## SnPbSr2O6 in C2/m
SevenNet-0+D3(BJ) (machine-learned potential) results
volume per atom: 14 Å^3/atom

## Na2F3 in R-3c
PET-MAD-S 1.6 (machine-learned potential) results
volume per atom: 14 Å^3/atom

## AlScY2O6 in P-6m2, 9 GPa
MS2 results
volume per atom: 12 Å^3/atom

## WTaC2 in R-3m
GGA-PBEsol results
volume per atom: 11 Å^3/atom